Simulation summary

With r²SCAN+rVV10, we obtain for a surface Mo atom (bonded to 2 O and 10 Mo, and to S of the adsorbate; 1.1 Å below the adsorbate-free surface's top heavy atom) beside reacted EtSH (split into C2H5S (on Mo) and H (on Mo)) on Mo(110)-(2×1) with 0.5 ML of O in threefold hollow sites (coverage 0.89 per nm²) (remark: other products may be lower) a shortest Mo–O bond length of 2.06 Å, a maximum bond distance r_max(Mo–O) of 2.07 Å, a d_min(Mo–Mo) of 2.69 Å, a max. Mo-Mo bond distance of 3.18 Å and a bond length between surface Mo and adsorbate S of 2.49 Å.

Calculations on a Mo atom (in ClMoO2; bonded to 2 O and Cl, and to N of the surface) of the adsorbed product of the step N-H* + MoO2Cl2 → N-MoO2Cl* + HCl on Si(100)-(2×1), with one NH2 and one H on each dimer, and every NH2 on the same side of the row (coverage 0.85 per nm²) with r²SCAN+rVV10 (remark: the product may have lower forms) yield a shortest Mo–O bond length of 1.69 Å, a maximum bond distance r_max(Mo–O) of 1.70 Å, a d_Mo-Cl of 2.28 Å, a Mo(adsorbate)-N(surface) bond distance of 1.91 Å and a height along the surface normal, measured from the adsorbate-free slab's topmost heavy atom of 1.0 Å.

Calculations on a Mo atom (bonded to 2 O and 2 Cl, and to 2 O of the surface) of intact adsorbed MoO2Cl2 on bare monoclinic HfO2(001) (coverage 0.95 per nm²) with r²SCAN+rVV10 (remark: the surface is metastable, as it has a lower form; partly dissociated, with a bond stretched by over 18%; at best metastable, as a reacted form is lower; a bond of the surface opens) yield a shortest Mo–O bond length of 1.67 Å, a maximum bond distance r_max(Mo–O) of 1.82 Å, a shortest Mo–Cl bond length of 2.28 Å, a maximum bond distance r_max(Mo–Cl) of 2.67 Å, a min. Mo-O bond length (to surface) of 1.92 Å and a longest Mo–O bond length to the surface of 2.19 Å.

With r²SCAN+rVV10, we obtain for a Mo atom (in Cl2MoO2; bonded to 2 O and 2 Cl, and to 2 Ru of the surface) of reacted MoO2Cl2 (split into Cl2MoO (on Al and Ru) and O (on Al and Ru)) on clean RuAl(110) surface (coverage 1.00 per nm²) (remark: other products may be lower) a shortest Mo–O bond length of 1.80 Å, a maximum bond distance r_max(Mo–O) of 2.21 Å, a shortest Mo–Cl bond length of 2.29 Å, a maximum bond distance r_max(Mo–Cl) of 2.37 Å, a min. Mo-Ru bond length (to surface) of 2.36 Å and a longest Mo–Ru bond length to the surface of 2.75 Å.

With r²SCAN+rVV10, we obtain for a Mo atom (bonded to 2 O and 2 Cl, and to 2 W of the surface) of intact adsorbed MoO2Cl2 on bare W(110) (coverage 0.88 per nm²) (remark: partly dissociated, with a bond stretched by over 18%; at best metastable, as a reacted form is lower) a shortest Mo–O bond length of 2.02 Å, a maximum bond distance r_max(Mo–O) of 2.11 Å, a shortest Mo–Cl bond length of 2.30 Å, a maximum bond distance r_max(Mo–Cl) of 2.63 Å, a min. Mo-W bond length (to surface) of 2.36 Å and a longest Mo–W bond length to the surface of 2.70 Å.

Calculations on a Mo atom (in Cl3H2MoO2; bonded to 2 O and 3 Cl, and to O of the surface) of the adsorbed product of the step O-MoOCl3* + H2O → O-MoCl3(OH)2* (earlier: MoOCl4 binds at O-H and loses Cl as HCl) on SiO2(101) (α-cristobalite, single SiOH: 4.9 nm⁻²) (coverage 0.61 per nm²) with r²SCAN+rVV10 (remark: the product may have lower forms) yield a shortest Mo–O bond length of 1.84 Å, a maximum bond distance r_max(Mo–O) of 1.85 Å, a shortest Mo–Cl bond length of 2.31 Å, a maximum bond distance r_max(Mo–Cl) of 2.42 Å, a Mo(adsorbate)-O(surface) bond distance of 1.84 Å and a height along the surface normal, measured from the adsorbate-free slab's topmost heavy atom of 1.8 Å.

With r²SCAN+rVV10, we obtain for a Mo atom (in ClMoO2; bonded to 2 O and Cl, and to O of the surface) of the adsorbed product of the step O-H* + MoO2Cl2 → O-MoO2Cl* + HCl on hydroxylated rutile SnO2(110), with 4.7 terminal OH and 4.7 bridging OH per nm² (coverage 0.78 per nm²) (remark: the product may have lower forms) a shortest Mo–O bond length of 1.68 Å, a maximum bond distance r_max(Mo–O) of 1.72 Å, a d_Mo-Cl of 2.29 Å, a Mo(adsorbate)-O(surface) bond distance of 1.81 Å and a height along the surface normal, measured from the adsorbate-free slab's topmost heavy atom of 1.6 Å.

With r²SCAN+rVV10, we obtain for a Mo atom (bonded to 2 O and 2 Cl, and to 2 O of the surface) of intact adsorbed MoO2Cl2 on hydroxylated (-111) face of monoclinic-phase ZrO2 bearing 4.5 bridging OH groups per square nanometer (coverage 0.75 per nm²) (remark: a bond of the surface opens) a shortest Mo–O bond length of 1.70 Å, a maximum bond distance r_max(Mo–O) of 1.75 Å, a shortest Mo–Cl bond length of 2.29 Å, a maximum bond distance r_max(Mo–Cl) of 2.57 Å, a min. Mo-O bond length (to surface) of 2.00 Å and a longest Mo–O bond length to the surface of 2.19 Å.

With r²SCAN+rVV10, we obtain for a Mo atom (in ClMoO2; bonded to 2 O and Cl, and to 2 Pd of the surface) of the adsorbed product of the step MoO2Cl2 → MoO2Cl* + Cl* on bare Pd(111) (coverage 0.95 per nm²) (remark: the product may have lower forms) a shortest Mo–O bond length of 1.69 Å, a maximum bond distance r_max(Mo–O) of 1.73 Å, a d_Mo-Cl of 2.32 Å, a min. Mo-Pd bond length (to surface) of 2.46 Å, a longest Mo–Pd bond length to the surface of 2.78 Å and a height along the surface normal, measured from the adsorbate-free slab's topmost heavy atom of 2.2 Å.

With r²SCAN+rVV10, we obtain for a Mo atom (in MoO2; bonded to 2 O, and to 3 Rh of the surface) of the adsorbed product of the step MoO2Cl* → MoO2* + Cl* (earlier: MoO2Cl2 dissociates at its bond to Cl) on clean Rh(111) surface (coverage 1.01 per nm²) (remark: the product may have lower forms) a shortest Mo–O bond length of 1.70 Å, a maximum bond distance r_max(Mo–O) of 1.79 Å, a min. Mo-Rh bond length (to surface) of 2.42 Å, a longest Mo–Rh bond length to the surface of 3.29 Å and a height along the surface normal, measured from the adsorbate-free slab's topmost heavy atom of 2.0 Å.

With r²SCAN+rVV10, we obtain for a Mo atom (in ClMoO2; bonded to 2 O and Cl, and to 2 O of the surface) of the adsorbed product of the step O-H* + MoO2Cl2 → O-MoO2Cl* + HCl on OH/H-terminated Ge(100)-(2×1) (one of each per dimer, all OH on the same side of the dimer row) (coverage 0.78 per nm²) (remark: the product may have lower forms) a shortest Mo–O bond length of 1.69 Å, a maximum bond distance r_max(Mo–O) of 1.70 Å, a d_Mo-Cl of 2.30 Å, a min. Mo-O bond length (to surface) of 1.85 Å, a longest Mo–O bond length to the surface of 2.58 Å and a height along the surface normal, measured from the adsorbate-free slab's topmost heavy atom of 0.7 Å.